Computed values

LDA gives Y2VAsO8 [I-4m2] a volume of 13 Å³ per atom. PBEsol gives a neutral vanadium-on-hafnium antisite (next to 1 C and 5 N) in orthorhombic VHf3CN3 [Amm2, orthorhombic] (supercell size: 32 atoms, reference: pure elements) a defect formation energy of 1.6 eV.